{"compound": "rhombohedral TlNaO2", "space_group": "R-3m", "method": "r²SCAN with spin–orbit coupling", "remark": "The undoped crystal's own electrons and holes change the coefficient by 10 μV/K or more up to 10¹⁹ per cm³ at 900 K, and the second set's often at heavier doping and lower temperature too. Those values hang on the gap, and on giving electrons and holes the same relaxation time. r2SCAN usually makes a gap too narrow. HSE06 gives these bands a gap of 1.80 eV", "undoped carriers of each sign (600 K) [per cm³]": 5e+15, "undoped carriers of each sign (900 K) [per cm³]": 3e+17}
{"compound": "PtGeSe3", "space_group": "C2/m", "system": "electrons", "method": "r²SCAN with spin–orbit coupling", "remark": "The undoped crystal's own electrons and holes change the coefficient by 10 μV/K or more up to 10¹⁸ per cm³ at 900 K, and the second set's often at heavier doping and lower temperature too. Those values hang on the gap, and on giving electrons and holes the same relaxation time. r2SCAN usually makes a gap too narrow. HSE06 gives these bands a gap of 1.34 eV", "highest power factor over relaxation time (with a coefficient of at least 100 microvolt per K, 300 K) [×10¹⁰ W/(m K² s)]": 2.6, "highest power factor over relaxation time (with a coefficient of at least 100 microvolt per K, 600 K) [×10¹⁰ W/(m K² s)]": 7.6}
{"compound": "monoclinic C7H7CaNO6", "space_group": "C2/c", "system": "n-type carriers", "method": "r²SCAN with spin–orbit coupling", "remark": "The electrons are so heavy that they may hop rather than move in bands, which the calculation assumes", "Seebeck coefficient at 900 K (doping 1e+18 per cm³) [μV/K]": -797, "Seebeck coefficient at 900 K (doping 1e+19 per cm³) [μV/K]": -599, "Seebeck coefficient at 900 K (doping 1e+20 per cm³) [μV/K]": -400, "Seebeck coefficient at 900 K (doping 1e+21 per cm³) [μV/K]": -200}
{"compound": "NiAlCr4S8", "space_group": "F-43m", "method": "DFT-r2SCAN", "remark": "without LO-TO splitting", "highest zone-center phonon frequency [cm⁻¹]": 421}
{"compound": "monoclinic TbS2", "space_group": "P2_1/c", "method": "DFT-HSE06", "undoped carriers of each sign (600 K) [per cm³]": 2e+15, "undoped carriers of each sign (900 K) [per cm³]": 1e+17}
{"compound": "pharmacolite (CaHAsO4·2H2O)", "system": "valence-band holes", "method": "r²SCAN with spin–orbit coupling", "remark": "The holes are so heavy that they may hop rather than move in bands, which the calculation assumes", "Seebeck coefficient at 900 K (doping 1e+18 per cm³) [μV/K]": 842, "Seebeck coefficient at 900 K (doping 1e+19 per cm³) [μV/K]": 644, "Seebeck coefficient at 900 K (doping 1e+20 per cm³) [μV/K]": 446, "Seebeck coefficient at 900 K (doping 1e+21 per cm³) [μV/K]": 246}
{"compound": "rhombohedral InFe2BiO6", "space_group": "R3", "method": "r²SCAN+U", "isochoric specific heat at 298 K [J/(g K)]": 0.380}
{"compound": "Rb2LiCrI6", "space_group": "C2/m", "method": "r²SCAN+U+rVV10", "mean phonon frequency (Rb) [cm-1]": 51, "mean phonon frequency (Li) [cm-1]": 217, "mean phonon frequency (Cr) [cm-1]": 199, "mean phonon frequency (I) [cm-1]": 72}